VBr2·2H2O [C2/m, #12] by r2SCAN+U+rVV10 shifted to the HSE06 gap -> long-wavelength index of refraction 1.74, optical permittivity ε_opt 3.04, index of refraction at 589 nm 1.77, optical birefringence (λ → ∞) 0.121, birefringence at a wavelength of 589 nm 0.132, V-number 39
Sr3In2F12 [P4/mbm, #127] by r2SCAN shifted to the HSE06 gap -> long-wavelength index of refraction 1.52, optical permittivity ε_opt 2.31, index of refraction at 589 nm 1.53, optical birefringence (λ → ∞) 0.011, birefringence at a wavelength of 589 nm 0.011, V-number 93